First-principles data

low-density amorphous InGaZnO4 (5.24 g/cm³), O atom (bonded to 3 In and 1 Ga; 3.41 Å from the defect) at an O vacancy holding one H (charge -1; as H on metal; the missing O was bonded to 2 In and 1 Ga; nearest metals In at 1.6 Å, In at 2.0 Å, In at 2.9 Å, In at 3.5 Å and Ga at 3.5 Å) by LAK on r2SCAN geometries (remark: such values missed their lab check; a learned potential made the glass; metals trap two of the electrons, and in HSE06 such forms are almost never as stable as charge +1) => electric quadrupole coupling constant C_Q of the O-17 nucleus -3.04 MHz